Computed values

According to transition-state theory on RPBE//r2SCAN+rVV10, the reaction O-H* + SnMe(NMe2)3 → O-SnMe(NMe2)2* + HNMe2 (first ligand exchange) on α-cristobalite SiO2(101) with 4.9 single silanols per nm² (1.63 nm² cell) (remark: r2SCAN+rVV10 missed its lab check on barriers; a barrierless path may exist) has a log10 of the rate constant (s⁻¹) for reaction from the adsorbed state at 100 °C of 9.0, a log10 of the rate constant (s⁻¹) for reaction from the adsorbed state at 200 °C of 9.6, a log10 of the rate constant (s⁻¹) for reaction from the adsorbed state at 300 °C of 10.0 and a log10 of the rate constant (s⁻¹) for reaction from the adsorbed state at 400 °C of 10.3.